hexagonal La2O3 (space group P-3m1), Zn on La's site, charge +2, spin 3/2, about C3v symmetry; r2SCAN on HSE06 geometries (remark: a lower, rearranged state exists; the ground state is unsure); total spin population on the La atoms -0.04 electrons; total spin population on the O atoms 3.05 electrons; total spin population on the Zn atoms -0.01 electrons